First-principles data

Compound & System & Theory & Remark & Result \\
\hline
amorphous Si3N4, surface groups: 4.3 NH2/nm² + 4.3 NH/nm² & reaction [C2H4S2]H* + Ru(EtCp)2 → [C2H4S2]Ru(EtCp)* + EtCpH (Ru(EtCp)2 = bis(ethylcyclopentadienyl)ruthenium) at a full inhibitor layer of 1,2-ethanedithiol (bound by ethanedithiol + NH2* → C2H5S2* + NH3; 3.4 per nm²), 1.16 nm² supercell & r2SCAN+rVV10 & one patch of a glass that a learned potential made; the reference layer relaxed to a lower form; the slab has a lower form & reacting H-C distance at the transition state 1.45 Å; reacting Ru-S distance at the transition state 2.37 Å; reacting S-H distance at the transition state 1.60 Å; reacting Ru-C distance at the transition state (shortest of 5) 2.28 Å; reacting Ru-C distance at the transition state (longest of 5) 3.25 Å \\
hydroxylated monoclinic HfO2(-111), with 2.3 terminal OH and 2.3 bridging OH per nm² & reaction O-H* + Ru(EtCp)2 → O-Ru(EtCp)* + EtCpH (Ru(EtCp)2 = bis(ethylcyclopentadienyl)ruthenium) at a full inhibitor layer of (dimethylamino)trimethylsilane (bound by SiMe3(NMe2) + H* → SiC3H9* + C2H7N; 3.1 per nm²), less one molecule per cell,, 1.31 nm² cell & r2SCAN+rVV10 & the reference layer relaxed to a lower form & reacting H-C distance at the transition state 1.10 Å; reacting Ru-O distance at the transition state 2.67 Å; reacting O-H distance at the transition state 2.23 Å; reacting Ru-C distance at the transition state (shortest of 5) 2.15 Å; reacting Ru-C distance at the transition state (longest of 5) 2.59 Å \\
non-crystalline SiO2 with 4.1 surface OH groups per square nanometer & reaction O-H* + Ru(tmm)(CO)3 → O-Ru(CO)3(tmm·H)* (Ru(tmm)(CO)3 = tricarbonyl(trimethylenemethane)ruthenium) at a full inhibitor layer of (dimethylamino)dimethyl(octyl)silane (bound by SiMe2(nOct)(NMe2) + H* → SiC10H23* + C2H7N; 2.8 per nm²), less one molecule per cell,, 1.45 nm² supercell & r2SCAN+rVV10 & one patch of a glass that a learned potential made; the reference layer relaxed to a lower form; the slab has a lower form & reacting H-C distance at the transition state 1.17 Å; reacting Ru-O distance at the transition state 3.11 Å; reacting O-H distance at the transition state 1.71 Å; reacting Ru-C distance at the transition state 2.59 Å \\
wurtzite CoO(0001) with 5.7 bridging OH per nm² (a model of cobalt's native oxide) & reaction O-H* + Ru(tmm)(CO)3 → O-Ru(CO)3(tmm·H)* (Ru(tmm)(CO)3 = tricarbonyl(trimethylenemethane)ruthenium) at a full inhibitor layer of aniline (bound by aniline + OH* → C6H6N* + H2O; 3.6 per nm²), less one molecule per cell,, 1.40 nm² cell & r2SCAN+rVV10 & an unconfirmed saddle & reacting H-C distance at the transition state 2.16 Å; reacting Ru-O distance at the transition state 2.76 Å; reacting O-H distance at the transition state 0.97 Å; reacting Ru-C distance at the transition state 3.12 Å \\
non-crystalline Al2O3 with 7.2 surface OH groups per square nanometer & reaction O-H* + ZnEt2 → O-ZnEt* + C2H6 (ZnEt2 = diethylzinc) at a full inhibitor layer of aniline (bound by aniline + OH* → C6H6N* + H2O; 4.5 per nm²), less one molecule per cell,, 1.11 nm² supercell & r2SCAN+rVV10 & one patch of a glass that a learned potential made; the slab has a lower form & reacting H-C distance at the transition state 1.38 Å; reacting Zn-O distance at the transition state (shorter of two) 2.81 Å; reacting Zn-O distance at the transition state (longer of two) 2.83 Å; reacting O-H distance at the transition state 1.31 Å; reacting Zn-C distance at the transition state 2.14 Å \\